DFT results

DD-r2SCANH gives Sc4MoWO12 (#38) a calculated band gap E_g of 5.38 eV.